First-principles data

Q: What does r2SCAN give for an ultrathin sheet of TiSeTe (remark: doubtful)?
A: The vacuum work function is 5.05 eV.